Computed values

## RhMn6Si (Fm-3m)
r²SCAN results
bulk modulus B: 62 GPa

## Ni2Y5 (C2/c)
r²SCAN results
bulk modulus B: 55 GPa

## Co4ZrGe2 (P42/mnm)
GGA-PBEsol results
bulk modulus B: 204 GPa

## ordered TiGe0.25Si1.75 (I212121)
r²SCAN results
bulk modulus B: 146 GPa

## o-MnLiO2
r2SCAN+U results
bulk modulus B: 116 GPa

## Sn9Ni3Co9Zr8Sc (P31m)
r²SCAN results
bulk modulus B: 128 GPa

## In3Rb (P4/mmm)
r²SCAN results
bulk modulus B: 18 GPa

## CuPd3Ni4 (R-3m)
r²SCAN results
bulk modulus B: 176 GPa